[MACE-MPA-0+D3(BJ) (machine-learned potential)] rhombohedral Ga2TeSe [R3m], pressure: 1 GPa: lowest zone-centre optic mode frequency (negative when imaginary) = 52.58 1/cm
[PBE] rhombohedral CdMnAsCl [R3m], -2% isotropic strain within the (10-10) plane (remark: not the ground state): volume = 27.3 Å³ per atom